TiN/2.1 nm HfO2/0.5 nm SiO2 (O plane: 1 N, contact plane: 4 Hf, 2nd-plane vacancies: 2) | DFT (PBE) | separation work 4.98 J m⁻²
CaCs2I4 (I4/mmm) | DFT (r2SCAN) | r2SCAN high-frequency relative permittivity 3.01
threefold F beside Y in HfO2, 2 nm on 1.25 nm of SiO2 with a dipole of +0.2 V | VASP (PBEsol, Makov-Payne) | binding energy Eb 0.518 eV | log10 of the gate threshold voltage drift in mV -0.775 | base-10 logarithm of the gate leakage current density in A·cm⁻² -3.01 | log10 RTS noise [µV] 1.88
3 µm thick silicon (doping level 1.5E14/cm³) containing selenium impurities | VASP (PBE, full mesh) | depth of the last defect level below the CBM 0.433 eV | log10 of the dark current density -16.4 A/cm²